Within HSE, tetragonal Al3Co2 in I4/mmm, No. 139 is found to have a V/N of 12.3 Å³/atom.
orthorhombic Bi3AlGa2 in Pmm2, No. 25 was studied in GGA-PBEsol, where its incompressibility equals 42 GPa.
Within r²SCAN, tetragonal Ga2Pt2Ba in I4/mmm, No. 139 (on the lattice of BaAu2Ga2) is found to have an average distance from each atom to its closest neighbor of 2.789 Å and a ⟨dNN⟩ (Pt site, 5-fold coordination) of 2.695 Å.
Within PET-OMAD-S (machine-learned potential), tetragonal GaInSb2 in P4/nmm, No. 129 (remark: doubtful: the cell is unstable against strain in DFT) is found to have an elastic stiffness constant C44 of 13.07 GPa, a ν (Hill average) of 0.345, a polycrystalline longitudinal sound velocity of 3.098 km/s, a speed of sound (shear waves, polycrystal) of 1.508 km/s and a θD^el of 172.2 K.
Within Stillinger-Weber (force field), Zn6SeSTe4 in I222 (-1.6% biaxial strain in the (010) plane) (remark: doubtful: it relaxed to a cell whose proportions differ from the given one's by over 8%) is found to have a frequency of the lowest Γ-point optical mode (negative values denote imaginary frequencies) of 47.93 1/cm.
ScTiZr6Cu4 in I4mm (-2.4% biaxial strain in the (001) plane) was studied in GGA-PBEsol, where its density of electronic states g(E) within roughly 0.4 eV on either side of the Fermi level equals 0.746 states/eV per atom, its E_strained − E_unstrained equals 7.949 meV per atom and its average in-plane stress (σxx + σyy)/2 (tensile > 0) equals -2.801 GPa.
Within r²SCAN, scheelite WCaO4 (+3.38% shear strain between [110] and [001]) is found to have a computed band gap Eg of 4.60 eV.
orthorhombic Zn2MgTe3 in Imm2, No. 44 was studied in DD-r2SCANH, where its computed band gap Eg equals 2.89 eV.